r2SCAN gives CeIrSi3 in I4mm a bulk resistivity times mean free path along the axis where the product is largest of 38.4 ×10⁻¹⁶ Ω m².